Calculated properties

## gas-phase dissociation ZnMe(tBu)⁻ → ZnMe⁻ + tBu
ωB97M-V//ωB97X-D3(BJ) results
remark: not checked against measurements; more diffuse functions might bind the anion more; the ion is at best metastable
D(0 K): 1.33 eV

## gas-phase Si⁻ loss from Si(OH)⁻ with OH as the neutral fragment
ωB97M-V//ωB97X-D3(BJ) results
remark: not checked against measurements
D(0 K): 4.13 eV

## gas-phase dissociation Ru(CO)3(PMe3)⁺ → Ru(CO)2(PMe3) + CO⁺
ωB97M-V//ωB97X-D3(BJ) results
remark: not checked against measurements
D(0 K): 9.72 eV

## loss of CO from gas-phase Mo(CO)₃(NH₃)⁺ to form Mo(CO)₂(NH₃)⁺
ωB97M-V//ωB97X-D3(BJ) results
remark: not checked against measurements; far from the other functionals; a ground state's spin is unsure
D(0 K): 1.54 eV